Formula; Space group; Case; Method; Remark; Result
hexagonal La2O3; P-3m1; Pb on La's site, in the growth that favours it most, with chemical potentials relative to the elements of -1.48 eV for Pb and -7.53 eV for La; r2SCAN with HSE06 band edges; not checked against measurements; "charge-state +1 formation energy (EF at the VB maximum) -0.79 eV; charge-state 0 formation energy (EF at the VB maximum) 1.14 eV; charge-state -1 formation energy (EF at the VB maximum) 2.70 eV; midgap formation energy 0.06 eV"
germanium; -; substitutional tellurium, in the growth that favours it most, with chemical potentials relative to the elements of -0.13 eV for Te and 0 eV for Ge; r2SCAN with HSE06 band edges; "an unsure finite-size correction; the defect may not keep this charge in a larger cell; not checked against measurements"; charge-state -1 formation energy (EF at the VB maximum) 3.63 eV